DFT results

crystal	space group	functional	result	lab value
ordered MnCo2In0.5Al0.5	R-3m, #166	GGA-PBE	density ρ 8.126 g/cc; ⟨dNN⟩ 2.441 Å; length of lattice vector a 4.118 Å; unit cell dimension c 20.35 Å; mean distance between the manganese site and the 14 closest atoms 2.697 Å	-
Mg6ZnS7	R-3m, #166	GGA-PBEsol	density ρ 3.015 g/cc; ⟨dNN⟩ 2.573 Å; length of lattice vector a 3.647 Å; unit cell dimension c 62.48 Å; mean distance between the sulfur site and the 6 closest atoms 2.578 Å	-
MnP-type PtSi	-	GGA-PBEsol	density ρ 12.44 g/cc; ⟨dNN⟩ 2.422 Å; length of lattice vector a 5.585 Å; b 3.608 Å; unit cell dimension c 5.913 Å; mean distance between the platinum site and the 10 closest atoms 2.666 Å	density 12.4 g/cm³ (300 K), a = 5.93 Å (oP8, on the paper's own axes)
ordered Al0.5Ga0.5Sb	P3m1, #156	GGA-PBEsol	density ρ 4.881 g/cc; ⟨dNN⟩ 2.655 Å; length of lattice vector a 4.329 Å; unit cell dimension c 7.131 Å; mean distance between the antimony site and the 4 closest atoms 2.659 Å	-
ordered HfGe0.5Si0.5O4	Cmm2, #35	GGA-PBE	density ρ 7.546 g/cc; ⟨dNN⟩ 1.887 Å; length of lattice vector a 6.488 Å; b 6.532 Å; unit cell dimension c 6.082 Å; mean distance between the germanium site and the 6 closest atoms 1.949 Å	-
Sn4ZnS5	I4/mmm, #139	r²SCAN	density ρ 4.688 g/cc; ⟨dNN⟩ 2.488 Å; length of lattice vector a 4.068 Å; unit cell dimension c 29.98 Å; average distance from the S site to its first coordination shell 2.842 Å	-
PbSiI6	C2	PBE+D3(BJ)	density ρ 5.282 g/cc; ⟨dNN⟩ 2.754 Å; length of lattice vector a 7.412 Å; b 12.96 Å; unit cell dimension c 6.957 Å; angle between the a and c axes of the conventional cell 110.3 °	-
Ir3NiGeSi3	Pm, #6	r²SCAN	density ρ 11.63 g/cc; ⟨dNN⟩ 2.402 Å; length of lattice vector a 5.422 Å; b 3.398 Å; unit cell dimension c 6.141 Å; angle between the a and c axes of the conventional cell 90.22 °	-
YCdInO4	R3m, #160	DFT-LDA	density ρ 6.168 g/cc; ⟨dNN⟩ 2.163 Å; length of lattice vector a 3.573 Å; unit cell dimension c 27.77 Å; mean distance between the yttrium site and the 5 closest atoms 2.135 Å	-
Li4CSe6O	P31m, #157	GGA-PBE	density ρ 3.924 g/cc; ⟨dNN⟩ 2.194 Å; length of lattice vector a 5.962 Å; unit cell dimension c 7.278 Å; average distance from the Se site to its first coordination shell 1.947 Å	-
GaAlNSb	P-6m2, #187	GGA-PBE	density ρ 4.599 g/cc; ⟨dNN⟩ 2.394 Å; length of lattice vector a 4.147 Å; unit cell dimension c 5.637 Å; mean distance between the antimony site and the 3 closest atoms 2.394 Å	-
CdPtSe2	P-3m1, #164	GGA-PBE	density ρ 7.467 g/cc; ⟨dNN⟩ 2.814 Å; length of lattice vector a 3.739 Å; unit cell dimension c 8.548 Å; mean distance between the cadmium site and the 8 closest atoms 3.674 Å	-